| compound | space group | case | theory | result |
|---|---|---|---|---|
| ZrPtS4 | P2/m | [010] axis strained uniaxially by -1% | PBE+D3(BJ) | electron effective mass m* 0.42 m0 |
| In3BAl2N6 | Cm | - | PET-OMAD-S (machine-learned potential) | average volume per atom 12.0 A^3/atom |